First-principles data

Task: estimate the optB88-vdW result for HfNi3 in Pm-3m (on the lattice of HfIr3).
Answer: mean Fermi velocity 1.508 10⁵ m/s and largest spin moment on one atom 0.000 μB

Task: estimate the r²SCAN result for AgCuIn in I4mm.
Answer: volume 17 Å³ per atom

Q: What does r²SCAN+D3(BJ) give for ZrSSe in R-3m, No. 166 (keeping the PtSSe lattice)?
A: The density of states within about 0.2 eV of the Fermi level is 0.075 states/eV per atom.

Task: estimate the GGA-PBEsol result for SnGe5N8 in F-43m (-0.8% biaxial strain in the (001) plane) (remark: without LO-TO splitting).
Answer: highest zone-center phonon frequency 890 cm⁻¹

Q: What does HSE give for Ga3AlNAs3 in P3m1, No. 156?
A: The lowest optical phonon at the zone centre (negative if imaginary) is 51.25 cm⁻¹.

Task: estimate the LAK result for IrPtAl2 in P4/mmm, No. 123.
Answer: formation energy -1.0 eV per atom

Task: estimate the r²SCAN+rVV10 result for hcp Fe in P63/mmc (+1.5% biaxial strain in the (11-20) plane).
Answer: calculated band gap 0.0 eV
Measurements on unstrained Fe (Im-3m) find a band gap of 0 eV (a metal, no gap).

Task: estimate the AM05 result for MgCd2S2Te in P3m1 (at 6 GPa).
Answer: volume 25 Å³ per atom

Task: estimate the r²SCAN result for SrSn4S5 in Immm, No. 71.
Answer: mean electron effective mass 0.18 electron masses

Task: estimate the HSE result for HfRhPtSi in I-4m2, No. 119 (keeping the HfRhPtAl lattice).
Answer: density of states within about 0.2 eV of the Fermi level 0.862 states/eV per atom and mean Fermi velocity 2.550 10⁵ m/s

Task: estimate the SOGGA11 result for GaAlBAs3 in P3m1, No. 156 (biaxially strained by +3% in the (0001) plane).
Answer: energy relative to the unstrained cell 17.59 meV/atom and mean in-plane stress, positive in tension 4.553 GPa

Q: What does r²SCAN give for IrSbTe in P213, No. 198?
A: The bulk modulus is 134 GPa.